First-principles data

compound; case; method; remark; result
amorphous In-Zn oxide (In:Zn = 1:5); "Zn atom (bonded to 4 O; 3.37 Å from the defect) at an O vacancy holding one H (charge -1; as H on metal; the missing O was bonded to 2 In and 2 Zn; nearest metals Zn at 1.8 Å, Zn at 2.0 Å, In at 2.3 Å, In at 2.7 Å and Zn at 3.4 Å)"; LAK on r2SCAN geometries; "such values missed their lab check; a learned potential made the glass; it may ionize in a larger cell; metals trap two of the electrons, and in HSE06 such forms are almost never as stable as charge +1"; ⁶⁷Zn NQCC (C_Q) 14.4 MHz
Ga-Zn-O in the amorphous phase (Ga:Zn at. ratio 1:5); "Zn atom (bonded to 4 O; 3.23 Å from the defect) at an O vacancy with one H 2.3 Å away (charge -1; as H on metal; the missing O was bonded to 2 Ga and 1 Zn; the metals nearest to the vacant site are Ga at 1.6 Å, Ga at 1.8 Å, Zn at 2.5 Å, Zn at 2.9 Å and Zn at 3.3 Å)"; HSE06 on r2SCAN geometries; "such values missed their lab check; a learned potential made the glass; metals trap two of the electrons, and in HSE06 such forms are almost never as stable as charge +1"; ⁶⁷Zn NQCC (C_Q) 22.7 MHz
Ga-Zn-O in the amorphous phase (Ga:Zn at. ratio 1:1); "Zn atom (bonded to 4 O; 2.93 Å from the defect) at interstitial H (charge +1; as a hydroxyl; nearest metals Ga at 2.4 Å, Zn at 2.4 Å, Ga at 2.7 Å, Ga at 2.7 Å and Zn at 2.9 Å)"; HSE06 on r2SCAN geometries; "such values missed their lab check; a learned potential made the glass; includes a lasting rearrangement of the glass"; ⁶⁷Zn NQCC (C_Q) 21.5 MHz
amorphous Ga-Zn oxide (Ga:Zn = 1:2); "Zn atom (bonded to 4 O; 2.23 Å from the defect) at interstitial H (charge -1; as a hydroxyl; nearest metals Zn at 2.2 Å, Zn at 2.4 Å, Zn at 2.5 Å, Zn at 2.6 Å and Zn at 2.7 Å)"; HSE06 on r2SCAN geometries; "such values missed their lab check; a learned potential made the glass; metals trap two of the electrons, and in HSE06 such forms are almost never as stable as charge +1; includes a lasting rearrangement of the glass"; ⁶⁷Zn NQCC (C_Q) 21.8 MHz
In-Zn-O in the amorphous phase (In:Zn at. ratio 1:2); Zn atom (bonded to 4 O at 1.93 to 2.10 Å), defect-free, quenched sample 3; HSE06 on r2SCAN geometries; "such values missed their lab check; a learned potential made the glass"; ⁶⁷Zn NQCC (C_Q) 43.2 MHz
amorphous oxide with a metal composition of In:Ga:Zn = 1:3:6; Zn atom (bonded to 5 O at 1.94 to 2.22 Å), defect-free, quenched sample 7; r²SCAN; "such values missed their lab check; a learned potential made the glass"; "⁶⁷Zn NQCC (C_Q) -16.4 MHz; electric field gradient asymmetry parameter 0.59"